bare Mo(110) surface, Cl atom (in Cl3W; bonded to W, and to 3 Mo of the surface) of the adsorbed product of the step WCl4* → WCl3* + Cl* (earlier: WCl5 dissociates at its bond to Cl), coverage 0.89 per nm² by r2SCAN on r2SCAN+rVV10 geometries (remark: the product may have lower forms) => ground-state Bader charge of Cl -0.66 e, final-state Bader charge of Cl, including the core-hole charge -0.13 e, adsorbate Bader electron gain in the core-hole state (overstates charge transfer) 0.65